Computed values

1. GeIrF8 (space group Pc): r2SCAN+rVV10 E_form -2.08 eV per atom
2. V2Ni2In (space group P4/mbm): DFT-r2SCAN cell volume per atom 13.9 Å3/atom
3. Zr2NiO5 (space group P2/m): r2SCAN+U highest magnetic moment on any atom 1.64 μB, saturation magnetization 0.00 T
4. ScSiBi4 (space group C2/m): r2SCAN+rVV10 cell volume per atom 28.7 Å3/atom
5. Hg2PbF6 (space group P321): DFT-r2SCAN E_form -1.91 eV per atom
6. Br2O3 (space group P-1): diffusion Monte Carlo on cohesion (with LDA's fixed nodes, against r2SCAN+rVV10) change in cohesive energy on going from DFT to diffusion QMC -0.30 eV per atom
7. Ba6In4NOF25 (space group Pm): DFT-r2SCAN net spin moment 0.00 Bohr magnetons per atom
8. BiCoGeO5 (space group P21/c): r2SCAN+U+rVV10 ρ 7.38 g cm⁻³, energy above the lowest-energy combination of other phases 8 meV per atom